{"compound": "CuAl", "space_group": "C2/m", "system": "W on Cu's site, the 4i Cu site whose nearest neighbor is Al at 2.49 Å, cell with β = 125°", "method": "DFT-PBEsol", "remark": "not checked against measurements", "relative formation energy of W (most stable site = 0) under extreme Cu-rich conditions, at which a native defect forms at no energy cost [eV]": 0.00, "relative formation energy of W (most stable site = 0) under extreme Al-rich conditions, at which a native defect forms at no energy cost [eV]": 0.00, "E_f − E_f,min for W sites at mid-range chemical potentials [eV]": 0.00}